Calculated properties

r²SCAN + Landauer transport predicts that the bcc Nb(110) / bcc Mo(110) junction (listed bottom to top, strain ≤ 2.4%, close-packed rows parallel) (remark: this method missed its lab check; an idealized interface) has an AR of 0.825 fΩ m², an average electron reflection coefficient, incident from the bottom Nb of 64.2 %, a mean reflection coefficient for electrons arriving from the top Mo layer of 42.1 % and an area-normalised Landauer conductance, G/A of 0.6445 ×10¹⁵ S/m².
B3LYP-D4/C-PCM with no outer waters gives the uncharged aqueous species [Sb(C6H4O2)(OH)(H2O)] (seesaw, singlet, ligand bound by 2 phenolic O; ligand, in any protonation state: catecholate) a distance from the most positive H to its bonded O atom of 0.972 Å, a vibrational zero-point energy of 324.4 kJ/mol and a coordination number of Sb of 4.
HSE06 on r²SCAN+rVV10 geometries gives a polar o-phase (Pca21) HfO2 (101) film with 6 layers of metal ions and vacuum on both sides (polar along c, both faces bare) (remark: this method missed its lab check; it may have no barrier to the lower form; only metastable; the k-mesh can miss a band edge) an E_vac − E_VBM(bulk) at the positive polar surface of 6.34 eV and an ionization energy from the bulk VBM at the negative polar surface of 8.54 eV.
PBEsol + Boltzmann transport with a constant relaxation time gives tetragonal Be12Ta in I4/mmm (r2SCAN-relaxed structure) (remark: the same calculation in r2SCAN missed its lab check on Hall coefficients for a constant mean free path) an ordinary Hall coefficient for B ∥ a and ω_cτ ≪ 1 at 295 K (R_H < 0 for electrons) of 3.63 ×10⁻¹⁰ m³/C, a weak-field ordinary Hall constant at 295 K for a c-axis field (positive if hole-like) of 6.66 ×10⁻¹⁰ m³/C and a 295 K ordinary Hall coeff. (low field, avg. over directions, − for electrons, + for holes) of 4.64 ×10⁻¹⁰ m³/C.